Computed values

Within LDA on r2SCAN+rVV10 geometries, an B_Al + O_N complex at the (10-10)-plane 180° domain wall in wurtzite AlN (the zigzag inversion boundary IDB*, charge +1, defect at (0.333, 0.667, 0) and (-0.333, 0.333, 0) of the non-polar parent's cell, one defect per 93 Å² of wall) (remark: not checked against measurements; uncorrected for its images' field, which can attract the wall) is found to have an energy of attraction between the defect and the domain wall (negative if they repel) of 0.344 eV and an absolute energy difference between the two domains of 0.000 eV.
Within binary-encounter-Bethe (BEB) theory on Hartree-Fock orbitals with an ωB97M-V threshold, gaseous CF2Br (name: bromodifluoromethyl radical) (remark: not checked against measurements) is found to have a peak electron-impact TICS of 6.89 Å² and a position of the maximum in the electron ionisation cross-section of 88 eV.
A free-standing 1.69 nm diameter [100] nanowire of Mo (space group Im-3m) (45 atoms per repeat, 300 K, current along the wire) was studied in PBEsol on rescaled r2SCAN geometries (remark: not checked against measurements), where its ballistic quantum conductance at ΔEF = -0.2 eV equals 28.5 G₀, its ballistic quantum conductance at ΔEF = -0.1 eV equals 31.5 G₀, its ballistic quantum conductance at ΔEF = +0.1 eV equals 32.6 G₀ and its ballistic quantum conductance at ΔEF = +0.2 eV equals 31.8 G₀.
Within r2SCAN+rVV10, the reaction SiHCl(g) → SiHCl* (addition to dangling bonds; the Si atom bridges the two sites) at the two atoms of one dimer (bare Si and bare Si) on bare silicon (001) wafer surface, 2×1 reconstructed (2.36 nm² cell) (remark: not checked against measurements) is found to have a reaction energy relative to the separated reactants of -3.24 eV.